Calculated properties

r²SCAN gives the strontium aluminum oxide Sr$_{3}$Al$_{2}$O$_{6}$ in I4/mmm, No. 139 a shear modulus of 76 GPa and a Young modulus of 191 GPa.

r²SCAN gives ThCr2Si2-type Ir$_{2}$YSi$_{2}$ a shear modulus of 115 GPa and a Young modulus of 287 GPa.

r²SCAN+U+rVV10 predicts that the sodium copper fluoride Na$_{3}$CuF$_{6}$ in R$\bar{3}$, No. 148 has a shear modulus of 20 GPa and a Young modulus of 53 GPa.

r²SCAN+rVV10 gives the scandium sulfide Sc$_{3}$S$_{2}$ in P6$_{3}$mc, No. 186 a shear modulus of 49 GPa and a Young modulus of 125 GPa.

r²SCAN predicts that the barium yttrium cobalt oxide Ba$_{2}$YCoO$_{5}$ in P2$_{1}$/c, No. 14 has a shear modulus of 39 GPa and a Young modulus of 103 GPa.

r²SCAN+rVV10 gives the Zr-Ga-Al compound Zr$_{3}$Ga$_{3}$Al in C2/m, No. 12 a shear modulus of 79 GPa and a Young modulus of 195 GPa.

r²SCAN gives NbNi6Te2 in I4mm a shear modulus of 52 GPa and a Young modulus of 137 GPa.

r²SCAN gives the rubidium neodymium sulfide RbNdS$_{2}$ in R$\bar{3}$m, No. 166 a shear modulus of 26 GPa and a Young modulus of 65 GPa.

r²SCAN+U+rVV10 predicts that NiTeO$_{3}$ in Pnma, No. 62 has a shear modulus of 70 GPa and a Young modulus of 177 GPa.

r²SCAN gives the yttrium lead carbide Y$_{4}$Pb$_{2}$C in I4/mmm, No. 139 a shear modulus of 45 GPa and a Young modulus of 112 GPa.

r²SCAN+rVV10 gives Cu3PSe4 in I-42m a shear modulus of 30 GPa and a Young modulus of 80 GPa.

r²SCAN predicts that the platinum gallium oxide PtGaO$_{4}$ in I4$_{1}$md, No. 109 has a shear modulus of 91 GPa and a Young modulus of 242 GPa.

r²SCAN gives the Sc-Sn compound Sc$_{5}$Sn in Cmmm, No. 65 a shear modulus of 40 GPa and a Young modulus of 99 GPa.

r²SCAN predicts that the tantalum niobium carbide Ta$_{2}$NbC$_{2}$ in C2/c, No. 15 has a shear modulus of 142 GPa and a Young modulus of 359 GPa.

r²SCAN+rVV10 gives CaGe2O5 in P-1 a shear modulus of 71 GPa and a Young modulus of 183 GPa.

r²SCAN gives the Sr-Mg-Ag compound SrMg$_{2}$Ag in Cmcm, No. 63 a shear modulus of 17 GPa and a Young modulus of 44 GPa.